Calculated properties

Q: What does DFT (LDA) give for TlBi (P6_3/mmc, No. 194)?
A: The G is 8 GPa and the Young's modulus is 24 GPa.

Q: What does DFT (r2SCAN) give for Ta2V3Ge (Cmcm, No. 63)?
A: The relative spread of the superconducting gap Δk across the Fermi surface in r2SCAN is 28 %, the coherence length ξ of the defect-free superconductor calculated with the r2SCAN functional is 27 nm, the r2SCAN London penetration depth λL in the clean limit is 85 nm, the electron–phonon coupling constant times mean square phonon energy in r2SCAN is 375 meV² and the logarithmic average phonon frequency ω_log in r2SCAN is 18.8 meV.

Task: estimate the the bands' velocities (r2SCAN, with PBEsol's spin-orbit correction) result for platinum dibismuthide (P31m, No. 157).
Answer: plasma frequency (r2SCAN, with any SOC correction) 2.41 eV

Task: estimate the DFT (r2SCAN) result for SnBrF (P2_12_12_1, No. 19).
Answer: G 8 GPa and Young's modulus 19 GPa

Task: estimate the r2SCAN+rVV10 result for ZnBe4Te5 (I-4m2, No. 119).
Answer: mean atomic volume 23.5 Å3/atom

Task: estimate the DFT (r2SCAN) result for Zn8Si18O41(BO3)2 (C2, No. 5).
Answer: G 31 GPa and Young's modulus 72 GPa

Task: estimate the r2SCAN+DMFT at 600 K with a fixed double counting result for Li3Mn3Sn2 (Pn-3m) (double counting: fixed, bands: r2scan, kelvin: 600).
Answer: sensitivity of the electrical resistivity to a factor-of-ten decrease in the assumed scattering rate 3 %, paramagnetic PF (DMFT, 600 K) 1.6 μW/(cm K²) and κe(600 K) from paramagnetic DMFT 3.3 W/(m·K)

Task: estimate the r2SCAN+rVV10 result for Ir2Si3Te3 (R-3, No. 148).
Answer: magnetic moment 0.00 Bohr magnetons per atom